Calculated properties

We ran RPBE//r2SCAN+rVV10 on the reaction O-H* + MoCl5 → O-MoCl4* + HCl (first ligand exchange) on hydroxylated m-HfO2(-111), OH_t = 2.3 nm⁻² and OH_br = 2.3 nm⁻² (t = terminal, br = bridging) (1.31 nm² slab cell) (remark: not checked against measurements) and found that its reaction energy (from the separated reactants to the separated products, at the best site found) is -0.70 eV.
We ran optB88-vdW//rev-vdW-DF2 on the fragmentation of surface-bound Ir(cyclo[C(CH2)CHCHCHCH])(cod) into Ir(cod) and cyclo[C(CH2)CHCHCHCH] adsorbates on iridium (111) (cod: 1,5-cyclooctadiene) (remark: this method puts whole depositions too far uphill) and found that its reaction energy (each species adsorbed separately) is -0.50 eV.
When the reaction Rh(hfac)(CO)2* + O* → Rh(CO)2* + CF3C(O)2CHC(CF3)O* on Rh(211) (hfac: hexafluoroacetylacetonate) is calculated with optB88-vdW//rev-vdW-DF2 (remark: this method puts whole depositions too far uphill), the reaction energy (each species adsorbed separately) is 0.53 eV.
When the reaction Hf(NMe2)4 → Hf(NMe2)3* + NMe2* (Hf(NMe2)4 = tetrakis(dimethylamido)hafnium) on (2×2)-O/Ru(0001) with 1/4 ML of O at hcp sites (lateral cell area: 1.01 nm²) is calculated with RPBE//r2SCAN+rVV10 (remark: not checked against measurements), the reaction energy (from the separated reactants to the adsorbed products, with the surface annealed) is 0.86 eV.